Relaxed structures from a DFT study of the reaction Si-O + H2S → Si-SH + H-O of one molecule with one Si-O bond in fluorosilicate glass (SiOF) with 7% F (modelled as Si36F8O68)

They can include metastable forms, forms that only their symmetry keeps from distorting, and reference structures, such as a clean host or a free molecule. Many lattices were held, and may come from another functional. Learned potentials proposed many of the starting structures, and made any amorphous part.

A cell of the film with the gas or its products, at a minimum along the reaction's path (8 F, 2 H, 68 O, 1 S and 36 Si atoms), relaxed in r2SCAN+rVV10:
115
Lattice="11.5914 -0.0916 -0.1831 -0.0939 12.4355 0.1593 -0.1826 0.161 11.8605" pbc="T T T"
F 5.985 7.137 0.217
Si 0.9 7.502 0.211
O 2.093 8.603 0.186
O 10.739 0.742 0.303
Si 8.977 4.222 0.345
O 1.526 6.032 0.434
O 8.967 11.109 0.519
Si 10.507 11.569 0.556
Si 2.926 5.3 0.7
Si 7.502 10.495 0.679
O 7.861 3.244 0.981
O 7.61 8.941 1.127
O 2.646 3.807 1.241
O 11.495 7.768 1.244
Si 6.306 2.978 1.262
Si 5.586 0.039 1.465
O 9.574 5.141 1.526
Si 6.654 7.706 1.531
O 6.184 1.489 1.834
F 3.703 6.117 1.816
O 6.625 11.324 1.776
O 11.159 11.146 1.962
O 7.468 6.516 2.248
F 0.924 2.283 2.435
F 5.796 3.992 2.368
O 5.502 8.196 2.548
O 4.237 12.234 2.616
Si 2.22 3.166 2.652
Si 8.868 5.913 2.766
Si 11.308 7.667 2.849
O 3.421 2.229 3.172
O 9.838 7.111 3.204
Si 10.793 10.622 3.439
O 11.343 9.111 3.54
Si 3.731 0.721 3.652
O 1.888 4.332 3.696
O 0.848 6.778 3.651
O 9.198 10.808 3.711
O 8.665 4.939 4.047
Si 5.321 7.869 4.115
O 2.356 0.084 4.159
F 5.33 6.305 4.351
Si 1.036 5.425 4.512
O 11.195 4.711 4.703
O 3.922 8.438 4.653
O 6.863 11.707 4.71
O -0.055 11.532 4.795
O 4.809 0.751 4.855
O 6.564 8.522 4.914
Si 8.407 11.332 5.034
H 6.676 4.4 5.118
Si 9.693 4.394 5.194
O 9.513 2.802 5.33
O 2.082 10.134 5.433
Si 1.446 11.612 5.361
O 9.272 0.173 5.47
H 4.995 3.524 5.504
Si 5.576 11.98 5.655
Si 3.519 9.509 5.794
O 4.637 10.674 5.797
O 1.858 5.761 5.857
S 6.176 3.662 6.122
O 8.36 10.098 6.093
Si 7.476 8.757 6.219
Si 9.683 1.503 6.272
O 8.426 7.488 6.4
O 9.417 5.107 6.623
O 11.22 1.458 6.784
O 1.483 12.256 6.836
O 6.092 12.366 7.132
O 2.978 3.765 7.23
O 3.428 8.779 7.222
Si 2.219 5.184 7.311
O 8.704 1.61 7.534
Si 8.985 6.419 7.465
F 6.534 8.908 7.485
Si 0.785 0.738 7.751
O 4.393 1.608 7.816
F 0.863 4.938 8.113
O 3.094 6.289 8.092
O 10.224 7.081 8.246
O 1.099 7.973 8.244
Si 5.529 0.571 8.295
Si 3.212 2.58 8.32
Si 2.716 7.852 8.325
O 1.852 1.728 8.442
O 7.824 6.091 8.537
Si 11.328 8.011 8.929
Si 8.116 1.988 8.962
O 10.908 9.585 8.969
O -0.001 12.232 9.027
O 7.975 3.574 9.108
O 6.675 1.296 9.17
O 4.781 11.857 9.393
Si 7.392 4.983 9.616
O 3.66 3.25 9.718
O 5.785 4.915 9.756
O 3.197 8.309 9.79
Si 0.114 10.886 9.898
O 1.678 10.466 10.038
O 9.121 1.467 10.112
F 0.043 2.303 10.374
Si 4.595 4.223 10.603
O -0.054 7.645 10.655
Si 2.691 9.458 10.812
Si 5.03 11.381 10.912
Si 10.316 2.021 11.041
O 8.104 5.291 11.052
O 6.527 10.785 11.122
O 3.648 5.369 11.239
O 11.102 11.032 11.189
O 3.967 10.254 11.35
O 9.994 3.476 11.639
O 4.919 0.194 11.776
O 5.254 3.34 11.791

A cell of the film with the gas or its products, at a minimum along the reaction's path (8 F, 2 H, 68 O, 1 S and 36 Si atoms), relaxed in r2SCAN+rVV10:
115
Lattice="11.5914 -0.0916 -0.1831 -0.0939 12.4355 0.1593 -0.1826 0.161 11.8605" pbc="T T T"
O 10.3 3.251 -0.008
F 5.483 7.663 0.02
O 4.642 0.008 0.098
O 10.972 0.684 0.107
Si 1.2 7.378 0.247
O 2.594 8.209 0.191
Si 8.943 4.008 0.419
O 1.561 5.847 0.605
Si 7.375 10.885 0.688
O 8.886 11.423 0.71
Si 10.494 11.611 0.684
O 7.859 2.912 0.944
Si 2.994 5.167 0.864
O 7.371 9.288 0.867
Si 6.262 2.929 1.137
O 7.536 6.728 1.181
Si 6.52 7.964 1.171
O 2.721 3.686 1.432
O 0.279 8.023 1.39
Si 5.251 0.126 1.601
O 9.332 4.974 1.643
O 6.42 11.536 1.846
O 5.812 1.612 1.915
F 5.889 4.196 2.023
F 3.755 6.014 1.968
O 11.096 11.358 2.154
F 0.973 1.993 2.329
Si 8.624 6.276 2.29
O 9.711 7.417 2.535
O 5.752 8.109 2.571
Si 11.268 7.761 2.692
Si 2.041 3.078 2.762
O 3.978 12.333 2.847
O 11.306 9.139 3.511
O 3.225 2.339 3.563
O 1.288 4.2 3.62
Si 10.774 10.654 3.567
O 7.906 6.101 3.719
O 0.506 6.717 3.67
H 7.241 5.401 3.834
O 9.175 10.793 3.84
Si 3.61 0.826 3.957
Si 5.498 7.853 4.127
H 7.896 2.484 4.295
O 10.482 4.812 4.418
Si 0.457 5.307 4.448
F 5.387 6.309 4.476
O 4.066 8.48 4.502
O 2.309 0.21 4.66
O 6.86 11.759 4.795
O 4.856 0.84 4.982
S 7.483 3.521 5.046
O 6.649 8.55 5.022
O -0.067 11.447 5
Si 8.397 11.38 5.134
O 2.121 10.05 5.25
O 9.255 0.277 5.458
Si 9.478 4.156 5.517
Si 1.434 11.467 5.585
Si 3.569 9.48 5.656
Si 5.564 12.004 5.731
O 4.61 10.708 5.774
O 10.194 2.759 5.877
O 1.166 5.47 5.893
O 8.341 10.205 6.254
Si 7.51 8.823 6.355
Si 9.877 1.317 6.518
O 8.524 7.618 6.614
O 9.387 5.161 6.774
O 11.317 0.881 7.025
O 3.442 8.703 7.053
O 2.659 3.677 7.174
O 1.518 11.713 7.189
O 6.026 12.325 7.243
Si 1.876 5.083 7.279
Si 9.011 6.473 7.63
F 6.512 8.949 7.581
O 8.809 1.408 7.709
O 4.47 1.818 7.71
O 2.891 6.235 7.791
Si 0.94 0.367 8.041
Si 2.684 7.809 8.145
O 1.079 8.057 8.161
Si 5.458 0.695 8.311
Si 3.157 2.581 8.26
F 0.733 4.922 8.375
O 2.002 1.485 8.494
O 10.279 7.006 8.453
O 7.819 6.159 8.678
O 7.895 3.588 8.843
Si 8.084 2 8.999
O 6.628 1.354 9.194
Si -0.167 8.055 9.2
O 10.915 9.5 9.185
O 0.203 12.114 9.506
O 4.537 12.16 9.473
O 3.561 3.346 9.628
Si 7.367 4.918 9.594
O 3.286 8.213 9.586
O 5.75 4.923 9.717
F -0.124 2.451 10.133
Si 0.146 10.691 10.243
O 8.97 1.644 10.295
O 1.679 10.197 10.365
Si 4.575 4.188 10.555
O 0.284 7.542 10.67
Si 2.916 9.236 10.784
Si 4.875 11.593 10.944
Si 10.348 2.051 11.025
O 8.089 4.973 11.044
O 6.481 11.406 11.129
O 4.161 10.169 11.161
O 3.709 5.262 11.393
O 11.002 10.763 11.487
O 5.312 3.183 11.593

A cell of the film after the reaction (8 F, 2 H, 68 O, 1 S and 36 Si atoms), relaxed in r2SCAN+rVV10:
115
Lattice="11.5914 -0.0916 -0.1831 -0.0939 12.4355 0.1593 -0.1826 0.161 11.8605" pbc="T T T"
O 10.263 3.293 -0.044
O 4.667 -0.034 0.112
O 10.989 0.722 0.14
Si 1.14 7.349 0.237
O 2.524 8.203 0.205
Si 8.929 4.074 0.413
O 1.532 5.824 0.59
Si 7.413 10.857 0.697
O 8.902 11.449 0.7
Si 10.51 11.641 0.687
O 7.837 2.977 0.9
Si 2.981 5.182 0.861
O 7.478 9.255 0.894
Si 6.248 2.936 1.138
Si 6.525 8.003 1.213
O 2.741 3.693 1.423
O 0.196 7.971 1.375
O 7.421 6.713 1.498
Si 5.291 0.1 1.608
O 9.34 5.014 1.65
O 5.856 1.586 1.891
O 6.449 11.496 1.854
F 5.825 4.179 2.032
F 3.712 6.052 1.968
O 11.108 11.373 2.155
F 1.009 1.997 2.346
Si 8.639 6.234 2.442
O 5.601 8.336 2.492
O 9.706 7.398 2.662
Si 11.271 7.751 2.715
Si 2.084 3.081 2.762
O 4.027 12.318 2.868
O 3.279 2.339 3.545
O 11.34 9.153 3.493
O 1.352 4.21 3.627
Si 10.793 10.664 3.564
O 0.547 6.724 3.676
O 9.195 10.798 3.847
O 8.058 5.904 3.917
Si 3.643 0.827 3.959
H 7.102 5.754 4.005
Si 5.452 7.96 4.04
F 5.47 6.371 4.215
O 10.521 4.792 4.37
Si 0.489 5.303 4.443
O 2.326 0.227 4.647
O 4.034 8.449 4.582
S 7.563 3.428 4.71
O 6.883 11.777 4.821
O 6.676 8.567 4.899
O 4.867 0.836 5.011
O -0.051 11.462 4.995
Si 8.419 11.376 5.148
H 7.663 2.217 5.282
O 2.134 10.077 5.285
Si 9.449 4.141 5.416
O 9.294 0.24 5.518
Si 1.444 11.5 5.587
Si 3.566 9.494 5.715
O 4.644 10.693 5.786
Si 5.583 12.003 5.754
O 10.171 2.766 5.866
O 1.172 5.463 5.899
O 8.336 10.173 6.24
Si 7.491 8.799 6.279
Si 9.884 1.341 6.536
O 8.477 7.58 6.544
O 9.362 5.139 6.696
O 11.322 0.95 7.082
O 3.428 8.739 7.119
O 2.667 3.666 7.178
O 1.517 11.764 7.187
Si 1.882 5.074 7.283
O 6.038 12.328 7.267
F 6.435 8.902 7.457
Si 8.991 6.443 7.56
O 8.768 1.461 7.685
O 4.484 1.813 7.761
O 2.894 6.236 7.784
Si 0.944 0.395 8.064
Si 2.668 7.798 8.172
O 1.065 8.046 8.172
Si 5.471 0.68 8.35
Si 3.167 2.589 8.284
F 0.746 4.918 8.386
O 10.254 7.014 8.378
O 2.018 1.491 8.54
O 7.814 6.144 8.63
O 7.906 3.588 8.944
Si 8.093 1.998 9.027
Si 11.389 7.95 9
O 6.645 1.334 9.233
O 10.897 9.491 9.193
O 0.199 12.109 9.505
O 4.557 12.121 9.493
O 3.555 3.389 9.633
Si 7.37 4.955 9.614
O 3.259 8.169 9.626
O 5.754 4.95 9.739
F -0.083 2.478 10.175
Si 0.136 10.686 10.24
O 9.025 1.597 10.275
O 1.669 10.186 10.353
Si 4.573 4.215 10.568
O 0.226 7.509 10.657
Si 2.884 9.214 10.803
Si 10.363 2.075 11.036
Si 4.883 11.54 10.962
O 8.087 5.101 11.066
O 6.486 11.326 11.142
O 4.141 10.13 11.185
O 3.711 5.3 11.4
O 11.01 10.787 11.489
O 5.28 3.187 11.6
F 5.431 7.806 11.836

A cell of the film with the gas or its products, at a minimum along the reaction's path (8 F, 2 H, 68 O, 1 S and 36 Si atoms), relaxed in r2SCAN+rVV10:
115
Lattice="12.0532 0.0236 -0.2607 0.0233 12.0602 -0.1696 -0.2632 -0.1715 11.6149" pbc="T T T"
O 5.764 3.769 -0.131
Si 4.123 11.353 0.004
O 3.302 7.382 0.119
O 10.847 2.744 0.161
O 8.893 0.993 0.461
O 11.114 8.546 0.508
O 5.617 11.098 0.592
O 7.093 7.288 0.7
O 3.616 2.639 0.994
Si 4.793 3.755 1.148
O 3.164 0.079 1.229
Si 9.912 1.971 1.243
O 4.14 5.197 1.341
Si 3.45 6.634 1.536
Si 3.031 1.492 1.988
O 9.014 2.988 2.109
O 1.961 6.519 2.124
Si 7.868 7.056 2.099
Si 10.719 8.435 2.066
Si 6.168 11.269 2.09
O 10.924 1.128 2.152
O 8.278 5.494 2.181
O 9.182 7.979 2.212
F 7.508 10.45 2.233
O 1.494 1.743 2.37
O 5.685 3.321 2.447
O 6.441 0.759 2.601
O 4.368 7.436 2.605
O 10.958 9.895 2.717
O 11.667 7.327 2.759
Si 8.907 4.298 3.039
O 5.02 10.689 3.049
Si 0.217 1.349 3.279
O 4.008 1.505 3.301
Si 5.572 1.943 3.299
O 6.88 7.366 3.338
Si 1.021 6.628 3.42
O 10.37 4.71 3.561
O 0.456 11.964 3.796
Si 5.365 7.388 3.881
O 11.928 2.625 4
O 0.846 5.113 3.962
Si 11.531 10.763 3.952
O 8.01 3.954 4.347
Si 11.718 4.2 4.278
O 2.789 9.869 4.275
Si 4.379 10.125 4.401
O 1.71 7.517 4.585
O 10.282 11.411 4.746
O 6.159 2.153 4.79
O 5.11 8.726 4.757
O 5.071 6.139 4.884
O 8.757 1.523 5.076
Si 7.629 2.671 5.232
Si 1.753 9.015 5.2
O 0.32 9.745 5.165
S 2.308 2.006 5.604
F 7.524 10.112 5.578
O 4.62 11.192 5.581
Si 9.703 0.493 5.886
O 11.627 4.463 5.878
F 11.419 7.054 6.015
H 3.432 1.494 6.116
F 10.902 1.302 6.53
Si 4.835 5.964 6.478
H 1.55 1.569 6.619
O 2.233 8.962 6.743
F 7.555 3.057 6.76
O 3.771 4.764 6.787
O 8.907 11.861 6.915
Si -0.104 5.744 7.036
Si 7.74 10.759 7.01
O 4.221 7.296 7.135
O 6.229 5.651 7.212
Si 4.826 11.211 7.175
O 1.477 5.961 7.29
O 6.388 11.515 7.461
Si 3.432 8.549 7.744
O 3.874 0.329 7.928
Si 2.58 4.924 7.866
O 4.458 9.799 7.855
O 8.14 9.58 8.034
O 8.579 5.628 8.243
O 11.218 5.641 8.188
O 1.757 3.611 8.293
Si 7.013 5.423 8.596
Si 9.921 5.615 9.13
O 6.69 3.956 9.186
F 3.261 5.463 9.2
O 2.91 8.208 9.232
Si 3.652 1.048 9.355
O 4.518 2.414 9.37
O 11.767 2.514 9.354
O 2.096 1.409 9.606
Si 1.284 2.797 9.599
Si 8.5 9.824 9.603
O 9.311 1.667 9.674
O 6.645 6.493 9.741
O 10.067 9.519 9.867
O 8.136 11.364 9.879
O 9.903 4.266 9.994
Si 5.893 2.898 10.085
O 9.99 6.88 10.132
Si 10.403 2.753 10.178
F 0.202 8.136 10.235
O 6.776 1.57 10.333
O 4.106 0.005 10.476
Si 8.194 0.832 10.515
Si 10.781 8.231 10.538
O 7.666 8.83 10.541
O 5.129 8.343 10.676
Si 3.521 8.36 10.722
Si 6.576 7.678 10.823
F 1.604 3.687 10.872
O 3.093 9.812 11.293

A cell of the film with the gas or its products, at a minimum along the reaction's path (8 F, 2 H, 68 O, 1 S and 36 Si atoms), relaxed in r2SCAN+rVV10:
115
Lattice="12.0532 0.0236 -0.2607 0.0233 12.0602 -0.1696 -0.2632 -0.1715 11.6149" pbc="T T T"
Si 4.064 11.4 0.044
O 10.172 3.113 0.138
O 6.032 3.451 0.1
O 3.374 7.378 0.19
O 11.161 8.577 0.392
O 8.848 0.864 0.503
O 5.601 11.254 0.566
O 7.166 7.2 0.673
O 3.733 2.642 1.157
O 4.43 5.201 1.231
O 3.16 0.104 1.336
Si 9.679 2.035 1.251
Si 4.966 3.695 1.276
Si 3.63 6.56 1.557
O 10.973 1.378 1.949
Si 10.837 8.369 1.956
Si 3.092 1.51 2.126
Si 7.944 7.017 2.072
O 9.342 7.801 2.106
F 7.511 10.503 2.139
Si 6.169 11.329 2.067
O 2.189 6.253 2.202
O 8.719 2.812 2.287
O 8.14 5.425 2.29
O 1.556 1.817 2.466
O 11.865 7.281 2.557
O 6.436 0.787 2.695
O 5.698 3.363 2.698
O 4.505 7.371 2.66
O 11.01 9.801 2.69
O 5.032 10.688 3.005
Si 8.825 4.216 3.087
Si 0.186 1.396 3.206
O 10.392 4.562 3.267
O 7.042 7.586 3.282
Si 1.131 6.541 3.38
O 4.026 1.497 3.479
Si 5.6 1.939 3.483
O 0.384 11.972 3.657
Si 5.56 7.495 3.887
Si 11.569 10.713 3.902
O 0.821 5.08 4.019
O 11.937 2.566 4.056
Si 11.641 4.146 4.203
O 2.854 9.856 4.301
Si 4.432 10.176 4.397
O 8.14 3.974 4.541
O 1.808 7.481 4.515
O 10.328 11.339 4.732
O 5.2 8.803 4.762
O 6.277 2.124 4.94
O 5.479 6.276 4.954
O 8.887 1.509 5.14
O 0.415 9.742 5.118
Si 1.825 8.959 5.187
H 3.218 5.109 5.293
Si 7.753 2.645 5.366
F 7.517 10.208 5.478
F 11.447 7.081 5.606
O 4.645 11.27 5.555
O 11.274 4.485 5.748
Si 9.795 0.417 5.911
O 3.599 5.084 6.183
S 2.364 2.758 6.36
Si 11.732 5.826 6.541
Si 4.92 6.041 6.454
F 11.032 1.145 6.581
O 2.285 8.809 6.735
H 1.302 2.076 6.824
F 7.72 2.976 6.909
O 8.963 11.798 6.921
Si 7.738 10.755 6.951
O 1.266 5.753 7.075
O 4.454 7.372 7.207
Si 4.831 11.298 7.158
O 5.985 5.277 7.373
O 6.412 11.527 7.441
Si 2.1 4.448 7.613
Si 3.51 8.55 7.771
O 4.403 9.897 7.837
O 3.923 0.432 7.925
O 10.859 6.042 7.85
O 8.096 9.513 7.909
O 8.339 5.739 8.43
F 3.286 4.91 8.592
O 1.001 3.863 8.709
Si 6.831 5.265 8.751
Si 9.837 5.581 8.995
O 3.036 8.188 9.278
Si 3.616 1.113 9.352
O 6.82 3.786 9.391
O 10.044 4.044 9.39
O 2.087 1.581 9.493
O 4.559 2.407 9.545
Si 8.536 9.593 9.471
O 10.094 9.187 9.625
O 9.295 1.458 9.687
O 6.239 6.312 9.831
Si 1.128 2.802 9.901
O 11.765 2.183 10.018
O 8.248 11.104 9.954
Si 5.991 2.692 10.227
Si 10.245 2.672 10.186
F 0.266 7.903 10.175
O 6.769 1.276 10.291
O 10.112 6.574 10.255
O 7.716 8.512 10.319
O 3.891 -0.004 10.468
Si 8.208 0.593 10.537
Si 10.838 8.014 10.457
Si 6.524 7.558 10.815
Si 3.573 8.383 10.8
O 5.186 8.441 10.822
F 1.669 3.581 11.172
O 3.086 9.81 11.389

A cell of the film after the reaction (8 F, 2 H, 68 O, 1 S and 36 Si atoms), relaxed in r2SCAN+rVV10:
115
Lattice="12.0532 0.0236 -0.2607 0.0233 12.0602 -0.1696 -0.2632 -0.1715 11.6149" pbc="T T T"
O 10.155 3.105 0.148
O 5.998 3.44 0.103
Si 4.042 11.377 0.06
O 3.368 7.356 0.193
O 11.137 8.566 0.408
O 8.829 0.856 0.51
O 5.578 11.225 0.58
O 7.131 7.202 0.689
O 3.711 2.611 1.167
Si 9.659 2.026 1.26
Si 4.936 3.672 1.285
O 4.39 5.175 1.253
O 3.138 0.075 1.358
Si 3.604 6.543 1.567
O 10.951 1.368 1.958
Si 10.807 8.359 1.971
Si 3.071 1.484 2.142
Si 7.914 7.01 2.084
O 9.311 7.797 2.117
F 7.494 10.482 2.149
Si 6.15 11.305 2.079
O 2.155 6.256 2.203
O 8.695 2.804 2.292
O 8.114 5.417 2.293
O 1.536 1.794 2.481
O 11.829 7.268 2.576
O 6.416 0.764 2.704
O 5.677 3.339 2.703
O 4.48 7.352 2.671
O 10.981 9.791 2.705
O 5.017 10.664 3.022
Si 8.801 4.21 3.091
Si 0.162 1.385 3.218
O 10.368 4.555 3.272
O 7.014 7.571 3.299
Si 1.103 6.534 3.389
O 4.007 1.474 3.493
Si 5.581 1.917 3.491
O 0.354 11.962 3.673
Si 5.531 7.475 3.901
Si 11.541 10.703 3.916
O 0.799 5.07 4.025
O 11.912 2.558 4.063
Si 11.617 4.139 4.207
O 2.828 9.852 4.313
Si 4.408 10.159 4.411
O 8.116 3.966 4.545
O 1.781 7.477 4.519
O 10.3 11.327 4.749
O 5.166 8.78 4.779
O 6.26 2.108 4.947
O 5.452 6.254 4.964
O 8.87 1.503 5.149
O 0.388 9.733 5.132
Si 1.799 8.951 5.196
H 3.228 5.029 5.297
Si 7.734 2.637 5.372
F 7.495 10.19 5.493
F 11.434 7.073 5.617
O 4.627 11.252 5.57
O 11.249 4.479 5.752
Si 9.77 0.409 5.924
O 3.585 5.047 6.196
S 2.34 2.729 6.368
Si 11.716 5.814 6.549
Si 4.896 6.017 6.465
F 11.008 1.134 6.596
O 2.258 8.797 6.745
H 1.266 2.06 6.819
F 7.699 2.972 6.913
O 8.934 11.793 6.934
Si 7.717 10.74 6.965
O 1.251 5.732 7.078
O 4.415 7.343 7.215
Si 4.81 11.272 7.173
O 5.969 5.266 7.386
O 6.389 11.505 7.46
Si 2.077 4.422 7.618
Si 3.481 8.527 7.779
O 4.385 9.867 7.845
O 3.897 0.4 7.943
O 10.846 6.034 7.86
O 8.084 9.499 7.922
O 8.327 5.72 8.438
F 3.261 4.879 8.603
O 0.973 3.84 8.71
Si 6.817 5.252 8.761
Si 9.825 5.57 9.004
O 3.005 8.168 9.286
Si 3.595 1.092 9.365
O 6.802 3.772 9.401
O 10.04 4.035 9.402
O 2.068 1.564 9.502
O 4.541 2.386 9.542
Si 8.522 9.584 9.484
O 10.08 9.179 9.64
O 9.277 1.453 9.695
O 6.233 6.3 9.843
Si 1.11 2.786 9.909
O 11.75 2.165 10.038
O 8.234 11.097 9.962
Si 5.968 2.678 10.232
Si 10.231 2.662 10.198
F 0.251 7.895 10.197
O 6.75 1.265 10.299
O 10.095 6.565 10.264
O 7.7 8.506 10.336
O 3.87 -0.013 10.492
Si 8.191 0.585 10.544
Si 10.82 8.004 10.473
Si 6.504 7.552 10.824
Si 3.551 8.365 10.803
O 5.165 8.433 10.811
F 1.661 3.573 11.171
O 3.062 9.79 11.397

A cell of the film with the gas or its products, at a minimum along the reaction's path (8 F, 2 H, 68 O, 1 S and 36 Si atoms), relaxed in r2SCAN+rVV10:
115
Lattice="12.0532 0.0236 -0.2607 0.0233 12.0602 -0.1696 -0.2632 -0.1715 11.6149" pbc="T T T"
Si 4.308 11.396 -0.168
O 10.899 2.633 0.127
O 3.214 7.514 0.109
O 8.974 0.862 0.422
O 10.863 8.496 0.474
O 5.744 11.078 0.528
O 7.17 7.144 0.626
O 3.448 2.724 0.95
O 3.348 0.132 1.047
Si 4.694 3.767 1.052
O 4.128 5.256 1.146
Si 9.892 1.938 1.202
Si 3.363 6.636 1.45
S 1.458 9.688 1.544
H 2.783 9.622 1.71
Si 2.978 1.469 1.864
O 8.867 2.974 1.892
O 1.871 6.41 2.002
Si 7.855 7 2.083
Si 10.618 8.415 2.061
Si 6.112 11.275 2.083
O 1.409 1.487 2.198
O 8.387 5.489 2.229
O 10.823 1.258 2.316
O 9.08 8.013 2.299
O 5.535 3.338 2.388
F 7.463 10.522 2.384
H 1.389 10.751 2.352
O 6.273 0.779 2.601
O 4.234 7.396 2.587
O 11.564 7.263 2.696
O 10.867 9.879 2.713
O 4.896 10.623 2.925
Si 8.913 4.177 2.966
O 6.77 7.282 3.233
Si 0.222 1.304 3.278
O 3.837 1.536 3.259
Si 5.404 1.979 3.274
Si 0.957 6.614 3.314
O 10.432 4.34 3.46
Si 5.282 7.337 3.819
O 0.393 11.923 3.825
O 0.821 5.126 3.936
Si 11.454 10.713 3.966
O 0.258 2.546 4.314
O 8.005 3.842 4.264
Si 11.806 4.094 4.25
O 1.69 7.527 4.428
O 2.772 9.914 4.406
Si 4.371 10.109 4.358
O 5.076 8.69 4.685
O 6.003 2.224 4.753
O 5.043 6.084 4.827
O 10.216 11.355 4.768
O 8.536 1.355 4.995
O 0.259 9.687 5.15
Si 7.521 2.604 5.163
Si 1.698 8.961 5.168
O 4.741 11.22 5.459
F 7.444 10.077 5.576
O 11.618 4.407 5.83
Si 9.561 0.443 5.851
F 11.46 7.002 5.993
F 10.697 1.381 6.426
Si 4.851 5.887 6.421
F 7.519 3.002 6.691
O 3.802 4.662 6.696
O 2.116 8.757 6.713
O 8.829 11.812 6.921
Si -0.074 5.674 6.991
Si 7.66 10.708 7.016
O 6.251 5.571 7.148
O 4.236 7.217 7.081
Si 4.77 11.203 7.07
O 1.516 5.847 7.218
O 6.312 11.459 7.491
Si 3.389 8.455 7.654
O 4.332 9.772 7.669
O 3.787 0.316 7.786
Si 2.61 4.795 7.775
O 8.065 9.506 8.012
O 1.81 3.435 8.119
O 8.652 5.491 8.134
O 11.286 5.568 8.16
Si 7.083 5.355 8.51
F 3.275 5.314 9.124
Si 9.964 5.516 9.071
Si 3.73 1.047 9.222
O 4.631 2.388 9.171
O 6.766 3.926 9.18
O 2.936 8.112 9.161
O 11.82 2.396 9.302
Si 1.325 2.73 9.496
O 2.208 1.395 9.649
O 9.358 1.583 9.639
O 6.779 6.471 9.625
Si 8.485 9.763 9.563
O 10.057 9.435 9.767
O 8.134 11.308 9.823
Si 5.934 2.851 10.023
O 9.978 4.175 9.951
Si 10.463 2.656 10.137
O 9.967 6.793 10.057
O 4.341 0.051 10.322
O 6.841 1.555 10.345
F 0.175 8.048 10.333
Si 8.233 0.764 10.485
Si 10.713 8.155 10.511
O 5.16 8.16 10.635
Si 3.568 8.342 10.626
O 7.673 8.799 10.552
F 1.594 3.758 10.676
Si 6.64 7.581 10.771
O 3.293 9.881 11.019
O 5.416 3.502 11.404

A cell of the film with the gas or its products, at a minimum along the reaction's path (8 F, 2 H, 68 O, 1 S and 36 Si atoms), relaxed in r2SCAN+rVV10:
115
Lattice="12.0532 0.0236 -0.2607 0.0233 12.0602 -0.1696 -0.2632 -0.1715 11.6149" pbc="T T T"
Si 4.295 11.408 -0.167
O 10.88 2.644 0.149
O 3.245 7.498 0.095
O 8.966 0.86 0.436
O 10.914 8.583 0.484
H 1.38 9.29 0.515
O 5.734 11.09 0.519
O 7.136 7.128 0.617
O 3.358 0.182 1.03
O 3.428 2.768 0.999
Si 4.7 3.778 1.085
Si 9.888 1.926 1.224
O 4.17 5.28 1.19
Si 3.381 6.654 1.461
S 1.44 9.842 1.73
H 2.772 9.768 1.783
Si 2.976 1.488 1.888
O 8.866 2.95 1.936
O 1.885 6.423 1.999
Si 7.839 6.982 2.067
Si 10.614 8.429 2.065
Si 6.114 11.27 2.074
O 1.412 1.502 2.229
O 8.343 5.463 2.225
O 9.084 7.975 2.236
O 10.829 1.225 2.314
O 5.553 3.328 2.406
F 7.459 10.5 2.355
O 6.287 0.767 2.61
O 4.234 7.434 2.599
O 11.574 7.275 2.676
O 10.799 9.87 2.776
O 4.896 10.619 2.917
Si 8.898 4.174 2.985
O 6.775 7.296 3.23
Si 0.219 1.286 3.294
O 3.852 1.527 3.274
Si 5.42 1.966 3.288
Si 0.96 6.613 3.305
O 10.415 4.375 3.47
Si 5.29 7.356 3.825
O 0.813 5.119 3.91
O 0.389 11.922 3.864
Si 11.452 10.713 3.991
Si 11.794 4.101 4.245
O 0.219 2.546 4.318
O 8.003 3.847 4.295
O 1.683 7.51 4.44
O 2.77 9.893 4.377
Si 4.367 10.112 4.351
O 5.092 8.707 4.698
O 6.019 2.203 4.769
O 5.046 6.103 4.831
O 10.233 11.357 4.827
O 8.561 1.367 5.028
Si 7.529 2.602 5.189
Si 1.701 8.952 5.166
O 0.264 9.674 5.157
O 4.712 11.232 5.45
F 7.45 10.12 5.573
O 11.623 4.427 5.826
Si 9.58 0.454 5.894
F 11.45 7.02 6.007
Si 4.848 5.896 6.423
F 10.709 1.393 6.48
F 7.513 2.998 6.718
O 3.781 4.684 6.69
O 2.139 8.766 6.709
Si -0.086 5.688 6.999
Si 7.649 10.738 7.021
O 8.83 11.83 6.96
O 6.243 5.55 7.148
O 4.255 7.23 7.097
Si 4.759 11.227 7.059
O 1.5 5.866 7.246
O 6.301 11.5 7.475
Si 3.407 8.473 7.657
O 4.346 9.793 7.672
O 3.768 0.335 7.773
Si 2.6 4.811 7.784
O 8.027 9.523 8.014
O 1.806 3.449 8.133
O 8.631 5.534 8.18
O 11.261 5.576 8.164
Si 7.058 5.364 8.526
F 3.282 5.329 9.125
Si 9.956 5.526 9.097
Si 3.722 1.049 9.219
O 4.632 2.384 9.182
O 6.761 3.935 9.207
O 2.951 8.144 9.169
O 11.822 2.41 9.333
Si 1.326 2.745 9.514
O 6.701 6.489 9.617
Si 8.473 9.764 9.56
O 2.207 1.407 9.663
O 9.361 1.578 9.656
O 10.049 9.432 9.742
O 8.124 11.306 9.841
Si 5.929 2.852 10.041
O 9.963 4.176 9.959
O 9.994 6.79 10.108
Si 10.456 2.66 10.159
O 4.326 0.017 10.291
F 0.179 8.096 10.345
O 6.84 1.557 10.356
Si 8.23 0.763 10.499
Si 10.709 8.178 10.522
O 5.172 8.248 10.65
Si 3.576 8.365 10.638
O 7.697 8.776 10.556
F 1.605 3.777 10.687
Si 6.623 7.594 10.773
O 3.246 9.888 11.074
O 5.403 3.493 11.422
